Crystal & Space group & Theory & L* & CIE 1976 a* coordinate & b* value & CIELAB chroma C* \\
\hline
Cu$_2$Ga$_5$Mg$_5$ & C2/m, no. 12 & DFT-r2SCAN & 88 & 0.00 & -2 & 2 \\
AgNi$_2$Se$_3$ & P-3m1, no. 164 & DFT-r2SCAN & 77 & 0.00 & 2 & 2 \\